Calculated properties

| Formula | Symmetry | Method | Remark | Period of the spin spiral [Å] | Angle from collinear of the spiral's nearest spins that turn [°] | Twist of the spin spiral [° per nm] |
|---|---|---|---|---|---|---|
| Cu3O4Sr | Cmmm | r2SCAN+U | with a gain too small to trust | 7 | 88 | 538 |